According to DFT (r2SCAN), the 119Sn Mössbauer effect in LiPmPtSn in F-43m has an isomer shift against CaSnO3 or SnO2 (Sn) of 1.59 mm/s and a quadrupole splitting (Sn) of 0.00 mm/s.
According to DFT (r2SCAN), the 119Sn Mössbauer effect in Na2HfSnS4 in P2/m has an isomer shift against CaSnO3 or SnO2 (Sn) of 3.88 mm/s, a quadrupole splitting (Sn) of -0.25 mm/s, a field gradient Vzz (Sn) of 3.03 ×10²¹ V/m² and a field gradient's asymmetry (Sn) of 0.18.
According to DFT (r2SCAN), the 119Sn Mössbauer effect in Mg3RhSn2 in Immm has an isomer shift against CaSnO3 or SnO2 (Sn) of 1.93 mm/s, a quadrupole splitting (Sn) of 0.40 mm/s, a field gradient Vzz (Sn) of -4.37 ×10²¹ V/m² and a field gradient's asymmetry (Sn) of 0.80.
At the DFT (r2SCAN) level, the 119Sn Mössbauer effect in CaRh3Sn2 in P6mm shows an isomer shift against CaSnO3 or SnO2 (Sn) of 1.63 mm/s, a quadrupole splitting (Sn) of 1.57 mm/s, a field gradient Vzz (Sn) of -19.0 ×10²¹ V/m² and a field gradient's asymmetry (Sn) of 0.00.
At the DFT (r2SCAN) level, the 119Sn Mössbauer effect in Ti4SnC2Bi in P-6m2 shows an isomer shift against CaSnO3 or SnO2 (Sn) of 2.08 mm/s, a quadrupole splitting (Sn) of 2.53 mm/s, a field gradient Vzz (Sn) of -30.5 ×10²¹ V/m² and a field gradient's asymmetry (Sn) of 0.00.
According to DFT (r2SCAN), the 119Sn Mössbauer spectrum of Y3RhPt2InSn2 in Amm2 has an isomer shift against CaSnO3 or SnO2 (Sn) of 1.68 mm/s, a quadrupole splitting (Sn) of 0.24 mm/s, a field gradient Vzz (Sn) of -2.83 ×10²¹ V/m² and a field gradient's asymmetry (Sn) of 0.17.
According to r2SCAN+rVV10, the 119Sn Mössbauer spectrum of KSn2VF8 in P-1 has an isomer shift against CaSnO3 or SnO2 (Sn) of 3.49 mm/s, a quadrupole splitting (Sn) of 1.59 mm/s, a field gradient Vzz (Sn) of -18.9 ×10²¹ V/m² and a field gradient's asymmetry (Sn) of 0.29.
At the r2SCAN+rVV10 level, the 119Sn Mössbauer effect in ZnSnBiSb in R3m shows an isomer shift against CaSnO3 or SnO2 (Sn) of 2.19 mm/s, a quadrupole splitting (Sn) of 0.71 mm/s, a field gradient Vzz (Sn) of -8.62 ×10²¹ V/m² and a field gradient's asymmetry (Sn) of 0.00.
According to DFT (r2SCAN), the 119Sn Mössbauer effect in RbNpSn2Br8 in P2/m has an isomer shift against CaSnO3 or SnO2 (Sn) of 4.20 mm/s, a quadrupole splitting (Sn) of 0.33 mm/s, a field gradient Vzz (Sn) of -3.56 ×10²¹ V/m² and a field gradient's asymmetry (Sn) of 0.83.
At the DFT (r2SCAN) level, the 119Sn Mössbauer effect in CrSnSbO6 in P42nm shows an isomer shift against CaSnO3 or SnO2 (Sn) of 0.07 mm/s, a quadrupole splitting (Sn) of -0.48 mm/s, a field gradient Vzz (Sn) of 5.29 ×10²¹ V/m² and a field gradient's asymmetry (Sn) of 0.79.
According to DFT (r2SCAN), the 119Sn Mössbauer effect in Fe3Sn2Ge in P6/mmm has an isomer shift against CaSnO3 or SnO2 (Sn) of 1.79 mm/s, a quadrupole splitting (Sn) of 1.62 mm/s, a field gradient Vzz (Sn) of -19.5 ×10²¹ V/m² and a field gradient's asymmetry (Sn) of 0.00.
At the DFT (r2SCAN) level, the 119Sn Mössbauer spectrum of SnV6O12 in R-3 shows an isomer shift against CaSnO3 or SnO2 (Sn) of 0.08 mm/s, a quadrupole splitting (Sn) of -0.72 mm/s, a field gradient Vzz (Sn) of 8.72 ×10²¹ V/m² and a field gradient's asymmetry (Sn) of 0.00.
At the DFT (r2SCAN) level, the 119Sn Mössbauer effect in KPu2SnCl8 in P2/m shows an isomer shift against CaSnO3 or SnO2 (Sn) of 4.38 mm/s, a quadrupole splitting (Sn) of -0.50 mm/s, a field gradient Vzz (Sn) of 6.02 ×10²¹ V/m² and a field gradient's asymmetry (Sn) of 0.01.
At the DFT (r2SCAN) level, the 119Sn Mössbauer effect in K4SnO3 in Pbca shows an isomer shift against CaSnO3 or SnO2 (Sn) of 1.75 mm/s, a quadrupole splitting (Sn) of 1.38 mm/s, a field gradient Vzz (Sn) of -16.6 ×10²¹ V/m² and a field gradient's asymmetry (Sn) of 0.04.
At the DFT (r2SCAN) level, the 119Sn Mössbauer effect in Y3Pd2Sn3 in P-62m shows an isomer shift against CaSnO3 or SnO2 (Sn) of 1.99 mm/s, a quadrupole splitting (Sn) of 0.95 mm/s, a field gradient Vzz (Sn) of -11.3 ×10²¹ V/m² and a field gradient's asymmetry (Sn) of 0.31.
According to r2SCAN+rVV10, the 119Sn Mössbauer effect in SnH6C2OSF2 in P-1 has an isomer shift against CaSnO3 or SnO2 (Sn) of 3.20 mm/s, a quadrupole splitting (Sn) of 2.22 mm/s, a field gradient Vzz (Sn) of -26.7 ×10²¹ V/m² and a field gradient's asymmetry (Sn) of 0.07.
At the DFT (r2SCAN) level, the 119Sn Mössbauer effect in La2Rh5SnB2 in P4/mbm shows an isomer shift against CaSnO3 or SnO2 (Sn) of 1.49 mm/s, a quadrupole splitting (Sn) of -1.36 mm/s, a field gradient Vzz (Sn) of 16.4 ×10²¹ V/m² and a field gradient's asymmetry (Sn) of 0.00.
According to DFT (r2SCAN), the 119Sn Mössbauer effect in HfNbSn in P4/nmm has an isomer shift against CaSnO3 or SnO2 (Sn) of 1.58 mm/s, a quadrupole splitting (Sn) of 0.35 mm/s, a field gradient Vzz (Sn) of -4.19 ×10²¹ V/m² and a field gradient's asymmetry (Sn) of 0.00.
According to DFT (r2SCAN), the 119Sn Mössbauer effect in SnNbF6 in C2/m has an isomer shift against CaSnO3 or SnO2 (Sn) of 4.67 mm/s, a quadrupole splitting (Sn) of 0.16 mm/s, a field gradient Vzz (Sn) of -1.90 ×10²¹ V/m² and a field gradient's asymmetry (Sn) of 0.15.
According to r2SCAN+rVV10, the 119Sn Mössbauer spectrum of LaAuSnS in R-3m has an isomer shift against CaSnO3 or SnO2 (Sn) of 2.16 mm/s, a quadrupole splitting (Sn) of -0.43 mm/s, a field gradient Vzz (Sn) of 5.17 ×10²¹ V/m² and a field gradient's asymmetry (Sn) of 0.00.
At the DFT (r2SCAN) level, the 119Sn Mössbauer effect in Nd2MgSnO6 in P21/c shows an isomer shift against CaSnO3 or SnO2 (Sn) of 0.13 mm/s, a quadrupole splitting (Sn) of 0.18 mm/s, a field gradient Vzz (Sn) of -2.04 ×10²¹ V/m² and a field gradient's asymmetry (Sn) of 0.69.
At the DFT (r2SCAN) level, the 119Sn Mössbauer effect in BaCaSn2O6 in Pmn21 shows an isomer shift against CaSnO3 or SnO2 (Sn) of 0.09 mm/s, a quadrupole splitting (Sn) of -0.13 mm/s, a field gradient Vzz (Sn) of 1.49 ×10²¹ V/m² and a field gradient's asymmetry (Sn) of 0.45.
At the DFT (r2SCAN) level, the 119Sn Mössbauer spectrum of La3Pd3In2Sn in Amm2 shows an isomer shift against CaSnO3 or SnO2 (Sn) of 1.81 mm/s, a quadrupole splitting (Sn) of -0.98 mm/s, a field gradient Vzz (Sn) of 11.5 ×10²¹ V/m² and a field gradient's asymmetry (Sn) of 0.40.
According to DFT (r2SCAN), the 119Sn Mössbauer effect in Ca2Cu4Ga3Sn in P-4m2 has an isomer shift against CaSnO3 or SnO2 (Sn) of 1.79 mm/s, a quadrupole splitting (Sn) of 1.05 mm/s, a field gradient Vzz (Sn) of -12.7 ×10²¹ V/m² and a field gradient's asymmetry (Sn) of 0.00.